First-principles data

The band of the O-H stretch of OH bonded to Si (one mode per cell) at the reacting site before the step O-SiMe3* + MoO2Cl2 → O-MoO2Cl* + SiMe3Cl (earlier: SiMe3(NMe2) binds at O-H and loses NMe2 as HNMe2) on α-cristobalite SiO2(101) surface with 4.9 single silanol groups per nm² (simulation cell of 1.6 nm²) was studied in r2SCAN+rVV10, where its mean length of the bonds involved in the stretch equals 0.963 Å and its axial component of the bond's Cartesian interatomic force constant equals 48.9 eV/Å².

The band of the Si-Cl stretch of Cl bonded to Si (one mode per cell) at the reacting site before the step Cl* + H* → HCl(g) (at neighbouring atoms of two dimers in one row (Si-Cl and Ge-H)) on otherwise bare Si(001)-2×1 (simulation cell of 2.4 nm²) was studied in r2SCAN+rVV10, where its mean length of the bonds involved in the stretch equals 2.076 Å and its axial component of the bond's Cartesian interatomic force constant equals 13.5 eV/Å².